r²SCAN run on CuCrHfS4 [Imma], at 300 K finished: wavenumber below which modes carry 50% of the heat in a polycrystal with 100 nm grains = 54 cm^-1, wavenumber below which modes carry 90% of the heat in a polycrystal with 100 nm grains = 183 cm^-1
r²SCAN run on Y3WO6(BO3) [P6_3, No. 173] finished: electron Fröhlich parameter α_e = 4.33, electron polaron binding energy E_p = 322 meV, polaron-renormalized electron effective mass = 8.9 m_e, average energy of the polar longitudinal-optic modes = 70 meV
r²SCAN+rVV10 run on chromium zirconium sulfide CrZr3S8 [R-3m, No. 166], T/K = 600 finished: median phonon mean free path for heat conduction = 30 nm, κ-weighted median phonon speed = 3.0 km/s, median relaxation time of heat-carrying phonons = 8.6 ps
r²SCAN and r²SCAN+rVV10 run on AgCuGa2Te2Se2 [C2] finished: maximum polar-mode LO frequency ω_LO = 243 cm^-1
HSE06+SOC run on barium platinum sulfide BaPt2S3 [P4_12_12, No. 92], hole carriers finished: Seebeck coefficient (1e+18 cm⁻³ doping, 900 K) = 732 μV K⁻¹, Seebeck coefficient (1e+19 cm⁻³ doping, 900 K) = 534 μV K⁻¹, Seebeck coefficient (1e+20 cm⁻³ doping, 900 K) = 341 μV K⁻¹, Seebeck coefficient (1e+21 cm⁻³ doping, 900 K) = 171 μV K⁻¹
r²SCAN run on strontium silver fluoride SrAgF4 [C2/m, No. 12] finished: square root of the a-axis mean-square displacement of Ag at 298 K = 0.123 Å, RMS atomic displacement (Ag, b axis, 298 K) = 0.112 Å, r.m.s. amplitude of thermal vibration of Ag along the c-axis at T = 298 K = 0.104 Å, square root of the a-axis mean-square displacement of Sr at 298 K = 0.092 Å, RMS atomic displacement (Sr, b axis, 298 K) = 0.091 Å, r.m.s. amplitude of thermal vibration of Sr along the c-axis at T = 298 K = 0.099 Å
r²SCAN run on alpha-SnF2 [C2/c] (remark: without LO-TO splitting) finished: highest-frequency Γ mode without LO–TO splitting = 475 cm^-1
r²SCAN run on lanthanum hafnium selenide La2HfSe5 [Pnma, No. 62] finished: high-frequency dielectric constant = 9.29, ionic contribution to the dielectric constant = 12.6, refractive index = 3.05, Δn = 0.113, normal-incidence reflectivity from ε_∞ = 0.256, electronic polarizability volume = 35.1 Å³ per formula unit